Computed values

When the (001) surface of ZrAg4 [Immm] (7.3 Å film) is calculated with HSE06, the electron work function is 3.3 eV.